ordered Sn0.5Si0.5O2 (Pnc2, #30) by PBEsol → electron effective mass m* 0.27 m_e
As2Se3 (C2/m, #12), 2D slab, 1 monolayer by LDA → electron effective mass m* 0.11 m_e
TlMgCl3 (P63/mmc) by LDA → electron effective mass m* 0.55 m_e
ordered Mo0.5W0.5Te2 (C2/m, #12) by LDA (remark: doubtful) → electron effective mass m* 0.55 m_e
rhombohedral Bi2Se3 (R-3m) by r2SCAN+D3(BJ) → electron effective mass m* 0.15 m_e [measured: electron mass = 0.15 m_e (trigonal, density-of-states)]
ordered InSe0.5S0.5 (R3m, #160), 2D slab, 2L by LDA → electron effective mass m* 0.17 m_e
ordered MgSi0.5Ge0.5O3 (Cm, #8) by TPSS → electron effective mass m* 0.40 m_e
BiSb3Se3Te3 (Cm, #8) by r2SCAN+D3(BJ) (remark: doubtful: the gap is so narrow that the bands may be inverted) → electron effective mass m* 0.15 m_e
ordered Hf0.5Zr0.5Cl4 (P2, #3) by r2SCAN (remark: doubtful) → electron effective mass m* 3.73 m_e
NaLiZn3Te4 (P-43m, #215) by WC → electron effective mass m* 0.11 m_e
La2HfTiO7 (Imma, #74) by r2SCAN (remark: doubtful) → electron effective mass m* 1.66 m_e
ScCu2InO4 (C2/m, #12) by LDA → electron effective mass m* 0.51 m_e
ordered Al0.5In0.5GaO3 (Cm, #8) by r2SCAN+D3(BJ) → electron effective mass m* 0.27 m_e
ordered Cs0.75Rb0.25GaS2 (C2, #5) by r2SCAN (remark: doubtful) → electron effective mass m* 0.34 m_e
BN (Fmm2), sheet, 3 layers by LDA → electron effective mass m* 0.42 m_e
β-GaS (P63/mmc), sheet, 2 layers by PBE+D3(BJ) → electron effective mass m* 0.52 m_e
Tl2SrPbI6 (C2/m, #12) by r2SCAN → electron effective mass m* 0.39 m_e
Li2ScBiS4 (C2/m, #12) by LDA (remark: doubtful) → electron effective mass m* 0.89 m_e
Cs2PbSnI5Cl (Pmmm, #47) by PBE → electron effective mass m* 0.15 m_e
Li3GaAlInO6 (Cm, #8) by PBE → electron effective mass m* 0.41 m_e
Li4CuAgAu2O4 (Fmm2) by PBEsol → electron effective mass m* 0.44 m_e
ordered Hf0.5Zr0.5Sn0.5Ge0.5O4 (Pm, #6) by mBJ → electron effective mass m* 0.50 m_e
InGa2Al3As5P (Cm) by PBEsol → electron effective mass m* 0.12 m_e
Rb2SnBr3Cl3 (Fmm2, #42) by PBEsol → electron effective mass m* 0.46 m_e
ordered Mg0.5Zn0.5Se (P3m1, #156) by PBE+D3(BJ) → electron effective mass m* 0.13 m_e
Sr2ZnN2 (I4/mmm) by r2SCAN (remark: doubtful) → electron effective mass m* 0.37 m_e
PbHg2SeTe2 (Cm, #8) by PBEsol → electron effective mass m* 0.16 m_e
NaLiTaNbO6 (R3) by PBEsol (remark: doubtful) → electron effective mass m* 2.90 m_e
TiBr2Cl2 (C2, #5) by r2SCAN+D3(BJ) → electron effective mass m* 4.42 m_e
ordered InAl0.5Ga0.5O3 (R3, #146) by LDA → electron effective mass m* 0.21 m_e
Al6PAs5 (Pm, #6) by r2SCAN → electron effective mass m* 0.31 m_e
Ga2Al4As2PSb3 (Pm, #6) by PBEsol → electron effective mass m* 0.08 m_e